DFT results

r²SCAN gives ZnInP (R-3m) a bulk modulus B0 of 46 GPa.